r²SCAN+rVV10 run on amorphous TiO2, reaction Ti-O + H2S → Ti-SH + H-O of one molecule with one Ti-O bond, at one 2.08 Å bond picked for a low transition state and for a low product, with the attacked Ti bonded to 5 O, and the leaving O to 2 Ti at an angle of 143° to the bond, at the transition state (remark: a learned potential made the glass; other bonds change too; the attacked bond doesn't fully break) finished: Bader charge of the attacked Ti = 2.29 e, Bader charge of the leaving O = -1.10 e, Bader charge of the molecule's S = -0.40 e, Bader charge of the transferred H = 0.35 e
r²SCAN+rVV10 run on non-crystalline SrTiO₃, reaction Ti-O + H2 → Ti-H + H-O of one molecule with one Ti-O bond, at one 1.8 Å bond picked as typical, with the attacked Ti bonded to 4 O, and the leaving O to 1 Ti and 4 Sr at angles of 83°, 86°, 106° and 120° to the bond, before the molecule comes (remark: a learned potential made the glass) finished: Bader charge of the attacked Ti = 2.15 e, Bader charge of the leaving O = -1.31 e